{"compound": "PbCd₄S₅", "space_group": "I4/mmm, No. 139", "method": "PET-MAD-S 1.6 (machine-learned potential)", "G_VRH [GPa]": 32.85, "Young's modulus (Voigt–Reuss–Hill average) [GPa]": 85.20, "elastic constant C11 [GPa]": 106.6, "elastic constant C12 [GPa]": 51.29, "elastic constant C13 [GPa]": 46.97, "elastic constant C33 [GPa]": 126.6}
{"compound": "Al₃Ti₆CN₂", "space_group": "C2/m, No. 12", "method": "PET-OMAD-S (machine-learned potential)", "G_VRH [GPa]": 79.98, "Young's modulus (Voigt–Reuss–Hill average) [GPa]": 199.5, "Poisson's ratio (Voigt–Reuss–Hill average)": 0.247, "polycrystalline longitudinal elastic wave velocity v_l [km s⁻¹]": 7.446, "transverse wave speed c_T in a polycrystalline solid [km s⁻¹]": 4.316, "elastic Debye temperature θ_D [K]": 604.1}
{"compound": "Cu₂PtLa", "space_group": "R3m, No. 160", "method": "PET-OMat-S (machine-learned potential)", "G_VRH [GPa]": 28.08, "Young's modulus (Voigt–Reuss–Hill average) [GPa]": 75.45, "elastic constant C11 [GPa]": 128.7, "elastic constant C12 [GPa]": 57.64, "elastic constant C13 [GPa]": 56.72, "elastic constant C33 [GPa]": 123.3}
{"compound": "Al2GeS", "space_group": "I-42d", "method": "PET-MAD-S 1.6 (machine-learned potential)", "G_VRH [GPa]": 33.91, "Young's modulus (Voigt–Reuss–Hill average) [GPa]": 87.56, "elastic constant C11 [GPa]": 95.70, "elastic constant C12 [GPa]": 57.86, "elastic constant C13 [GPa]": 53.68, "elastic constant C33 [GPa]": 106.8}
{"compound": "IBrCl2", "space_group": "P-1", "method": "LDA", "G_VRH [GPa]": 5.70, "Young's modulus (Voigt–Reuss–Hill average) [GPa]": 15.16, "Poisson's ratio (Voigt–Reuss–Hill average)": 0.331}
{"compound": "MgLiCsS₂", "space_group": "C2/m, No. 12", "method": "PBEsol", "G_VRH [GPa]": 18.21, "Young's modulus (Voigt–Reuss–Hill average) [GPa]": 45.62, "Poisson's ratio (Voigt–Reuss–Hill average)": 0.253, "polycrystalline longitudinal elastic wave velocity v_l [km s⁻¹]": 4.209, "transverse wave speed c_T in a polycrystalline solid [km s⁻¹]": 2.421}
{"compound": "Na₅PS", "space_group": "P4/mmm, No. 123", "method": "SOGGA", "G_VRH [GPa]": 19.65, "Young's modulus (Voigt–Reuss–Hill average) [GPa]": 48.11, "elastic constant C11 [GPa]": 62.23, "elastic constant C12 [GPa]": 6.57, "elastic constant C13 [GPa]": 20.22}
{"compound": "CrGaNbVO8", "space_group": "Cm", "method": "SevenNet-0 (machine-learned potential)", "G_VRH [GPa]": 38.30, "Young's modulus (Voigt–Reuss–Hill average) [GPa]": 99.87, "highest Gamma-point phonon wavenumber of the calculated cell [cm⁻¹]": 896.1, "ΔE_mix vs. C2/m CrGaV₂O₈ and C2/m CrGaNb₂O₈ [meV per atom]": 4.052, "Poisson's ratio (Voigt–Reuss–Hill average)": 0.304, "polycrystalline longitudinal elastic wave velocity v_l [km s⁻¹]": 5.644}
{"compound": "RuCoNi2Si8", "space_group": "P4/mmm", "method": "PET-OMat-S (machine-learned potential)", "G_VRH [GPa]": 48.32, "Young's modulus (Voigt–Reuss–Hill average) [GPa]": 131.6, "elastic constant C11 [GPa]": 200.8, "elastic constant C12 [GPa]": 139.5, "elastic constant C13 [GPa]": 135.9, "elastic constant C33 [GPa]": 202.6}
{"compound": "Be₅STe₄", "space_group": "Imm2, No. 44", "method": "PET-OMAD-S (machine-learned potential)", "G_VRH [GPa]": 42.34, "Young's modulus (Voigt–Reuss–Hill average) [GPa]": 103.8, "Poisson's ratio (Voigt–Reuss–Hill average)": 0.226, "polycrystalline longitudinal elastic wave velocity v_l [km s⁻¹]": 4.992, "transverse wave speed c_T in a polycrystalline solid [km s⁻¹]": 2.971, "elastic Debye temperature θ_D [K]": 358.7}
{"compound": "Zn₄HgTe₃S₂", "space_group": "P1, No. 1", "method": "Stillinger-Weber (force field)", "G_VRH [GPa]": 27.49, "Young's modulus (Voigt–Reuss–Hill average) [GPa]": 73.28, "highest Gamma-point phonon wavenumber of the calculated cell [cm⁻¹]": 425.5, "ΔE_mix vs. I4̄ HgZn₄S₅ and I4̄ HgZn₄Te₅ [meV per atom]": 24.46, "Poisson's ratio (Voigt–Reuss–Hill average)": 0.333, "polycrystalline longitudinal elastic wave velocity v_l [km s⁻¹]": 4.330}
{"compound": "V₂Ti₂N₃", "space_group": "C2/m, No. 12", "method": "PBEsol", "G_VRH [GPa]": 136.7, "Young's modulus (Voigt–Reuss–Hill average) [GPa]": 344.0, "Poisson's ratio (Voigt–Reuss–Hill average)": 0.259, "polycrystalline longitudinal elastic wave velocity v_l [km s⁻¹]": 8.580, "transverse wave speed c_T in a polycrystalline solid [km s⁻¹]": 4.896, "elastic Debye temperature θ_D [K]": 752.6}
{"compound": "Mg₄BrClI₆", "space_group": "Cm, No. 8", "method": "PET-OMAD-S+D3(BJ) (machine-learned potential)", "G_VRH [GPa]": 13.87, "Young's modulus (Voigt–Reuss–Hill average) [GPa]": 34.66, "highest Gamma-point phonon wavenumber of the calculated cell [cm⁻¹]": 284.5, "ΔE_mix vs. Pm Mg₂BrI₃ and Pm Mg₂ClI₃ [meV per atom]": -0.025, "Poisson's ratio (Voigt–Reuss–Hill average)": 0.250}
{"compound": "ZrAg₂K₂Se₄", "space_group": "C2/m, No. 12", "method": "MACE-MPA-0+D3(BJ) (machine-learned potential)", "G_VRH [GPa]": 19.73, "Young's modulus (Voigt–Reuss–Hill average) [GPa]": 50.26, "Poisson's ratio (Voigt–Reuss–Hill average)": 0.274, "polycrystalline longitudinal elastic wave velocity v_l [km s⁻¹]": 3.471, "transverse wave speed c_T in a polycrystalline solid [km s⁻¹]": 1.937, "elastic Debye temperature θ_D [K]": 220.8}
{"compound": "GaAuNi₂", "space_group": "Cmmm, No. 65", "method": "PET-OMat-S (machine-learned potential)", "G_VRH [GPa]": 45.66, "Young's modulus (Voigt–Reuss–Hill average) [GPa]": 125.0, "Poisson's ratio (Voigt–Reuss–Hill average)": 0.369, "polycrystalline longitudinal elastic wave velocity v_l [km s⁻¹]": 4.303, "transverse wave speed c_T in a polycrystalline solid [km s⁻¹]": 1.961, "elastic Debye temperature θ_D [K]": 276.9}
{"compound": "PbAgTeF", "space_group": "P4/nmm, No. 129", "method": "SevenNet-l3i5 (machine-learned potential)", "G_VRH [GPa]": 4.79, "Young's modulus (Voigt–Reuss–Hill average) [GPa]": 13.85, "elastic constant C11 [GPa]": 65.62, "elastic constant C12 [GPa]": 26.18, "elastic constant C13 [GPa]": 35.94, "elastic constant C33 [GPa]": 54.23}